First-principles data

DD-PBE0 on HSE06 geometries run on diamond cubic Si (space group Fd-3m), C on Si's site next to S on Si's site, charge +1, spin 1/2, about C3v symmetry, nucleus: Si with 4 Si at 2.36 Å, 7.19 Å from the atom with the most spin, mean of 3 alike (remark: sensitive to the k-mesh; the isotropic part lacks core polarization) finished: isotropic hyperfine interaction with the ²⁹Si nucleus = -2.87 MHz, anisotropic HF interaction constant b for ²⁹Si (defined by A∥ = a + 2b) = -0.95 MHz